Q: What does r2SCAN meta-GGA give for YRhIrIn (F-43m)?
A: The volume is 18 Å³/atom.

Task: estimate the r2SCAN meta-GGA result for MgMn2FeC (P4/mmm).
Answer: volume 13 Å³/atom

Task: estimate the r2SCAN meta-GGA result for Sr2LuRuO6 double perovskite.
Answer: 11 component of the elastic stiffness tensor in Voigt notation 248 GPa, 12 component of the elastic stiffness tensor in Voigt notation 128 GPa, 13 component of the elastic stiffness tensor in Voigt notation 99.5 GPa, 22 component of the elastic stiffness tensor in Voigt notation 249 GPa, 23 component of the elastic stiffness tensor in Voigt notation 81.5 GPa and 33 component of the elastic stiffness tensor in Voigt notation 291 GPa

Q: What does r2SCAN meta-GGA give for U2Rh3Si5 (Ibam)?
A: The product of resistivity and electron mean free path along the least favourable axis is 47.2 ×10⁻¹⁶ Ω m².

Task: estimate the r2SCAN meta-GGA result for K2NpPuO6 (Fm-3m).
Answer: E_above_hull 48 meV per atom, cohesive energy 5.57 eV/atom, ρ 6.94 g/cc and formation energy E_f calculated with spin–orbit coupling (SOC) -2.978 eV/atom

Q: What does r2SCAN meta-GGA give for Co2RhAl3 (P4/mmm)?
A: The 11 component of the elastic stiffness tensor in Voigt notation is 318 GPa, the 12 component of the elastic stiffness tensor in Voigt notation is 125 GPa, the 13 component of the elastic stiffness tensor in Voigt notation is 122 GPa, the 33 component of the elastic stiffness tensor in Voigt notation is 365 GPa, the 44 component of the elastic stiffness tensor in Voigt notation is 142 GPa and the 66 component of the elastic stiffness tensor in Voigt notation is 146 GPa.

Q: What does GW (G₀W₀@r²SCAN) give for alpha-Bi2O3 (P21/c)?
A: The calculated energy gap is 3.6 eV.
In experiments on Bi2O3 (P21/c), the band gap is 2.8 eV (α, monoclinic).

Task: estimate the r2SCAN meta-GGA result for Mg2Pd21P6 (Fm-3m).
Answer: Pd 4d PDOS at E_F (states/eV/Pd atom) 0.21 and P 3p PDOS at E_F (states/eV/P atom) 0.24